Simulation summary

## reaction cymene* + O* → cyclo[C(CH(CH2)(CH3))CHCHC(CH3)CHCH]* + OH* on Ru(10-15), cymene: p-cymene
r2SCAN+rVV10//rev-vdW-DF2 results
remark: not checked against measurements
reaction energy (each species adsorbed separately): 0.01 eV

## the reaction BHF* → BF* + H* on Mo(321)
optB88-vdW//rev-vdW-DF2 results
remark: not checked against measurements
reaction energy (each species adsorbed separately): -0.40 eV